First-principles data

Within DFT-r2SCAN, interstitial H in amorphous In-Ga-Sn-Zn oxide (In:Ga:Sn:Zn = 2:1:1:2) (charge +1, as a hydroxyl whose O is bonded to Zn at 2.03 Å, In at 2.27 Å, In at 2.39 Å, with the next O 1.72 Å from H) (remark: a learned potential made the glass; this method's wavenumbers just missed their lab check) is found to have a ν_O-H (harmonic) of 3120 cm⁻¹, a bond length d(O-H) of 0.996 Å and a Bader charge on H of 0.61 e.
the gas-phase protolysis of the Ru–Cp bond in Ru(C2H5)Cp(CO)2 by CH₃SH, giving Ru(C₂H₅)(CH₃S)(CO)₂ + CpH was studied in transition-state theory with Eckart tunneling on ωB97M-V//ωB97X-D3(BJ) (remark: this method missed its lab check on rates; part of the path wasn't followed, so the barrier may be higher), where its log10(k∞/k_coll) at 100 °C equals -23.4, its log10(k∞/k_coll) at 200 °C equals -19.7, its log10(k∞/k_coll) at 300 °C equals -17.3 and its log10(k∞/k_coll) at 400 °C equals -15.5.
a wurtzite-phase Zn₀.₆₇Mg₀.₃₃O (0001) layer between two grounded Ta-terminated TaC (111) contacts (8 cation planes thick, ordered alloy with zigzag chains of the rarer cation, rock-salt TaC strained to fit the film, single domain, at the interface that the polarization points away from) was studied in r2SCAN+rVV10 (remark: not checked against measurements; an interface reacted), where its d_int (last cation plane of the film to first plane of the electrode) equals 2.49 Å, its rumpling of the electrode's first atomic plane equals 0.14 Å, its Bader charge per unit area of the electrode half nearer the interface equals 7.54 e/nm², its average Bader charge of the film's outermost O atoms equals -1.37 e and its maximum O–cation rumpling at the film's termination (positive for O outward) equals 1.69 Å.
Within r2SCAN ΔSCF on r2SCAN+rVV10 geometries, a surface Si atom (bonded to 3 N, and to C of the adsorbate; 0.2 Å below the adsorbate-free surface's top heavy atom) beside intact adsorbed Ru(EtCp)2 on bare β-Si₃N₄ (0001) surface (adsorbed at an areal density of 0.67/nm²) (remark: its lab check passed, but had no case like this; the surface is metastable, as it has a lower form; partly dissociated, with a bond stretched by over 18%) is found to have a BE(Si 2p3/2) relative to E_vac of the surface prior to adsorption (single-line experimental calibration) of 106.05 eV, a Si 2p3/2 chemical shift referenced to the substrate's own Si 2p3/2 line of -0.76 eV, an initial-state part of BE(Si 2p3/2) − BE(substrate Si 2p3/2) of -0.58 eV and a screening component of the substrate-referenced silicon 2p3/2 binding-energy shift of -0.18 eV.
The reaction Hf-O + H2S → Hf-SH + H-O of one molecule with one Hf-O bond in HfSiO₄ glass (attack at Hf in 6-fold O coordination, leaving O attached to 1 Si and 1 Hf with a bond angle of 164°, at one 2 Å bond selected for a low-energy TS) was studied in PBE0-D3(BJ) on r2SCAN+rVV10 geometries (remark: not checked against measurements; a learned potential made the glass; other bonds change too; the search is unsure in glasses with a metal), where its energy of the pre-reaction complex relative to the gas-phase molecule and the bare glass equals -1.11 eV.
Within r2SCAN+rVV10, the etch step (*Si)2(*SiH)SiH + F2(g) → (*Si)2SiHF + *SiHF (F2 breaking the Si-Si dimer bond; biaxially strained by +2%) on silicon (100) surface in the 2×1 reconstruction with one hydrogen atom at each end of every dimer (computational cell spanning 1.23 nm² in the surface plane) is found to have a ZPE(product) − ZPE(separated reactants) of 0.09 eV.
Within RPBE on rescaled r2SCAN geometries, O bound to the W vacancy in trigonal tungsten semicarbide (space group P3̄1m) (O uptake from H₂O with H₂ evolution, at a site bordered by 3 W and 1 C, counting the cost of creating the vacancy by moving one W to its elemental phase) (remark: not checked against measurements) is found to have an E_sol (no ZPE) of 2.50 eV and a zero-point-corrected dissolution energy (zero-point term from r²SCAN) of 2.30 eV.
Within DFT-r2SCAN, interstitial C in RuAl (space group Pm-3m) (CsCl type structure, 108-site supercell) (remark: not checked against measurements) is found to have a site-preference energy vs. off-center C in an Al vacancy, Ru-rich limit of 1.33 eV and a site-preference energy vs. off-center C in an Ru vacancy, Ru-rich limit of 1.78 eV.
Within DFT-r2SCAN, an ordered alloy with platinum at a site fraction x = 1/16 on the tungsten sublattice of tungsten (space group Im3̄m) (neutral W₁₅Pt supercell, space group Pm-3m, uniaxial tension along [100], transverse stresses relaxed) is found to have a transverse strain along [010] at 1% tensile strain of -0.3 %, a transverse strain along [010] at 2.5% tensile strain of -0.8 %, a transverse strain along [010] at 5% tensile strain of -1.5 %, a transverse strain along [010] at 7.5% tensile strain of -2.3 %, a transverse strain along [010] at 10% tensile strain of -3.2 % and a transverse strain along [010] at 12.5% tensile strain of -4.1 %.
Te-doped AlP (F-43m, 3.8×10²⁰ cm⁻³, 1.56% of P sites substituted) (periodic charge-neutral doping, pristine r2SCAN lattice constants, SOC not included) was studied in TASK on r2SCAN geometries (remark: not checked against measurements), where its EF − E_CBM of the pure host at equal electron concentration with a homogeneous compensating background charge equals 0.247 eV.
Nb_5 cluster on monolayer WS₂ (minimum-energy piled-up or vertical arrangement) was studied in r2SCAN+rVV10, where its minimum Nb-Nb interatomic distance in the cluster equals 2.31 Å, its min. distance to a surface sulfur atom equals 2.34 Å, its overall charge state of the cluster from Bader charge analysis equals 2.12 e, its Hirshfeld net spin population N↑ − N↓ of the cluster equals 0.9 μ_B and its adhesion energy relative to the free cluster frozen in its supported geometry (positive = bound) equals 5.04 eV.
Within B3LYP-D4/C-PCM with no outer waters, [TaOF₂(OH)₂(H₂O)]⁻ dissolved in water (distorted octahedron, spin multiplicity 1) is found to have a highest normal-mode frequency (harmonic) of 3829 cm⁻¹.
A C atom (bonded to 2 H, C and Si) of intact adsorbed (3-aminopropyl)triethoxysilane on hydroxylated m-ZrO₂(1̄11) at a bridging OH coverage of 4.5 nm⁻² (adsorbed at an areal density of 0.75/nm²) was studied in r2SCAN ΔSCF on r2SCAN+rVV10 geometries (remark: not checked against measurements; a bond of the surface opens), where its core-level C 1s binding-energy shift (relative to C bonded to 2 H, C and Si in gaseous APTES) equals 0.33 eV, its initial-state part of the C 1s shift (relative to C bonded to 2 H, C and Si in gaseous APTES) equals 1.10 eV and its final-state (screening) part of the C 1s shift (relative to C bonded to 2 H, C and Si in gaseous APTES) equals -0.77 eV.
An O atom (bonded to 1 In, 1 Ga and 2 Zn; to 1 In, 1 Ga and 1 Zn without the defect; 3.12 Å from the defect) at an O vacancy holding two H (charge +2; as one H on metal and a hydroxyl; the missing O was bonded to 1 Ga and 3 Zn; nearest metals Zn at 1.9 Å, Zn at 2.0 Å, Zn at 2.3 Å, Ga at 3.1 Å and Zn at 3.4 Å) in non-crystalline In–Ga–Zn oxide with [In]:[Ga]:[Zn] = 2:1:3 was studied in LAK on r2SCAN geometries (remark: such values missed their lab check; a learned potential made the glass), where its oxygen-17 quadrupolar coupling C_Q equals -3.51 MHz.
A W interstitial (Wᵢ) in C-type scandia was studied in DD-RSH-CAM (remark: a lower state may be missing; spin-orbit coupling matters here, and is left out; less sure for a partly filled d or f shell; an unsure finite-size correction; the host's gap may be too wide; this method missed its lab check), where its (+6/+5) level relative to the valence band maximum equals 2.26 eV and its (+6/+5) level's depth below the conduction band minimum equals 5.02 eV.
Within r2SCAN molecular dynamics, the recoil ejection of MoN from the surface of pristine Mo(110) after an uptake of 3.6 N atoms nm⁻² (MoN kicked as a unit along the outward surface normal, shared ligands included, 10 Mo-Mo and 2 N-Mo surface bonds, Mo 1.08 Å below the topmost atom, 0.84 nm² supercell, T = 0 K, one 10.93 eV recoil trajectory, fragment taken as the kicked atoms with whatever ligands clung to them, less any lost) is found to have a restoring (binding) force on the ejecting fragment at 134.97 fs of 1.25 eV/Å, a restoring (binding) force on the ejecting fragment at 199.18 fs of 1.06 eV/Å and a restoring (binding) force on the ejecting fragment at 232.86 fs of 0.23 eV/Å.
Within ωB97X-D3(BJ), gaseous Mg(EtCp)F (name: (ethylcyclopentadienyl)fluoromagnesium) is found to have a q_Hirshfeld(Mg) of 0.61 e, a Hirshfeld charge of the ethylcyclopentadienyl group of -0.16 e and a q_Hirshfeld(F) of -0.45 e.
An Al dopant on a Pb site (AlPb) in antiferroelectric PZO (4h Wyckoff site, 8 O neighbours, mean distance 2.73 Å) was studied in DD-RSH-CAM (remark: this charge state isn't settled), where its off-center displacement of Al (charge state -1) equals 0.71 Å.
A free-standing 1.08 nm diameter [2-1-10] nanowire of Ta2N (space group P-3m1) (21 atoms per repeat, as Ta14N7, 300 K, current along the wire) was studied in PBEsol on rescaled r2SCAN geometries (remark: not checked against measurements), where its conductance in the ballistic limit (Fermi energy shifted by -0.2 eV) equals 5.98 G₀, its conductance in the ballistic limit (Fermi energy shifted by -0.1 eV) equals 5.14 G₀, its conductance in the ballistic limit (Fermi energy shifted by +0.1 eV) equals 5.39 G₀ and its conductance in the ballistic limit (Fermi energy shifted by +0.2 eV) equals 5.01 G₀.
Within r2SCAN on r2SCAN+rVV10 geometries, a surface O atom (bonded to Hf, and to Nb of the adsorbate; accepting an H bond from O; level with the adsorbate-free surface's top heavy atom) beside intact adsorbed NbCl5 on non-crystalline HfO₂ carrying 6.7 OH per nm² of surface (adsorbed at an areal density of 0.84/nm²) (remark: one small patch, and a learned potential made the glass; a bond of the surface opens) is found to have a Bader charge on O in the ground state of -1.15 e and a Bader charge on core-ionised O, counting the hole's positive charge of -0.75 e.
Within DFT-r2SCAN, Ti on Si's site near the interface of SiO2 on Si0.75Ge0.25(001) strained to Si (1.3 Å into the amorphous SiO2 from interface 1, at a site bonded to 4 O, Fermi level at the VBM of Si0.75Ge0.25, against hcp Ti and Si) (remark: one site in one model; not checked against measurements) is found to have a formation energy for a defect charge of 0 of -0.66 eV.
The reaction O-H* + TiF4 → O-TiF3* + HF (first ligand exchange) on hydroxylated α-Al₂O₃(0001) surface bearing 15.3 bridging OH per nm² (calculated in a cell of 1.37 square nanometers) was studied in r2SCAN+rVV10 (remark: this method missed its lab check on barriers), where its ΔE‡ relative to the adsorbed reactants equals 0.38 eV, its energy of the transition state with respect to the infinitely separated reactants equals -0.89 eV, its reverse activation energy relative to the adsorbed products equals 0.87 eV and its overall Ea (max. rise from any state to a later state, incl. desorption) equals 0.84 eV.
Within DFT-r2SCAN, interstitial N in zinc-blende GaAs (space group F-43m) (charge +1, Cs symmetry, local vibrational mode: the highest of 3, mainly a stretch of Ga-N) (remark: the structure may be metastable in r2SCAN) is found to have a harmonic wavenumber ν̃ of 695 cm⁻¹, a harmonic frequency calculated in the 64-atom host supercell with one k-point of 689 cm⁻¹ and a harmonic vibrational frequency with the defect's ¹⁴N replaced by ¹⁵N of 674 cm⁻¹.
The reaction Ti-O + HCl → Ti-Cl + H-O of one molecule with one Ti-O bond in amorphous TiO2 (at one 2.02 Å bond picked as typical, with the attacked Ti bonded to 6 O, and the leaving O to 3 Ti at angles of 101° and 138° to the bond, in the product) was studied in r2SCAN+rVV10 (remark: a learned potential made the glass; other bonds change too; the molecule splits at another bond first; the attacked bond doesn't fully break), where its interatomic distance from the attacked Ti center to the leaving-group O equals 2.06 Å, its distance from the molecule-derived Cl to the attacked Ti site equals 2.43 Å, its distance between the Cl of the molecule and the transferred H equals 3.67 Å and its separation between the departing oxygen and the hydrogen being transferred equals 1.00 Å.